{"compound": "Ni2OS", "space_group": "R-3m, #166", "method": "PBEsol", "remark": "doubtful: it includes the strain energy of another functional's geometry", "ΔEf [eV/atom]": -0.4}